Computed values

Compound & Space group & System & Theory & Remark & γ$_{surf}$ [J/m²] \\
\hline
monoclinic LiP & P2$_1$/c, No. 14 & (010) slab, thickness t = 7.4 Å & DFT-LDA & doubtful: it includes the strain energy of another functional's geometry & 0.88 \\
rhombohedral ScInSe$_2$ & R3m, No. 160 & (11$\bar{2}$0) slab, thickness t = 7.6 Å & HSE06 hybrid DFT & - & 0.44 \\